Calculated properties

compound & symmetry & theory & calculated band gap [eV] \\
\hline
tetragonal Ta4AlGe & I422 & HSEsol+SOC & 0.00 \\